1. bare (111)-oriented rhodium surface, ordered monolayer of the amine C8H19N (R-NH2 → RNH2*, R = octyl): BEEF-vdW on rev-vdW-DF2 geometries (remark: this kind of calculation missed its lab check) packing density with the lowest energy per molecule (out of 4.02, 4.6 and 5.36) 4.02 molecules/nm²
2. bare (111)-oriented silver surface, ordered monolayer of the sulfonic acid C12H26O3S (R-SO3H → RSO3* + ½ H2, R = dodecyl): optB88-vdW on rev-vdW-DF2 geometries (remark: this kind of calculation missed its lab check) packing density with the lowest energy per molecule (out of 3.47, 3.97 and 4.63) 4.63 molecules/nm²
3. bare Ta(110), ordered monolayer of the amine C10H6F17N (R-NH2 → RNH2*, R = 1H,1H,2H,2H-perfluorodecyl): optB88-vdW on rev-vdW-DF2 geometries (remark: this kind of calculation missed its lab check) packing density with the lowest energy per molecule (out of 2.61, 3.26 and 3.72) 2.61 molecules/nm²
4. bare rutile SnO$_{2}$(110), ordered monolayer of the thiol C11H24OS (R-SH → RS* + H*, R = 11-hydroxyundecyl, H* on a surface anion): BEEF-vdW on rev-vdW-DF2 geometries (remark: this kind of calculation missed its lab check; sensitive to the slab's thickness) packing density with the lowest energy per molecule (out of 2.33, 3.11 and 4.66) 2.33 molecules/nm²
5. bare (110)-oriented molybdenum surface, ordered monolayer of the thiol C11H25NS (R-SH → RS* + ½ H2, R = 11-aminoundecyl): optB88-vdW on rev-vdW-DF2 geometries (remark: this kind of calculation missed its lab check) packing density with the lowest energy per molecule (out of 3.58, 4.09 and 4.77) 3.58 molecules/nm²
6. bare wurtzite ZnO(10-10), ordered monolayer of the phosphonic acid C10H6F17O3P (R-PO(OH)2 → RPO3H* + H*, R = 1H,1H,2H,2H-perfluorodecyl, H* on a surface anion): rev-vdW-DF2 (remark: this kind of calculation missed its lab check) packing density with the lowest energy per molecule (out of 1.99, 2.39 and 2.98) 2.98 molecules/nm²
7. bare RuAl(110), ordered monolayer of the amine C10H6F17N (R-NH2 → RNH2*, R = 1H,1H,2H,2H-perfluorodecyl): BEEF-vdW on rev-vdW-DF2 geometries (remark: this kind of calculation missed its lab check; r2SCAN+rVV10's magnetism here may be an artefact) packing density with the lowest energy per molecule (out of 2.28, 2.66 and 3.19) 2.28 molecules/nm²
8. adsorbate-free monoclinic WO$_{3}$(001) surface, ordered monolayer of the thiol C11H25NS (R-SH → RS* + H*, R = 11-aminoundecyl, H* on a surface anion): BEEF-vdW on rev-vdW-DF2 geometries (remark: this kind of calculation missed its lab check; at one density or more, protons moved, so the layer isn't quite the equation's product) packing density with the lowest energy per molecule (out of 1.84 and 3.69) 3.69 molecules/nm²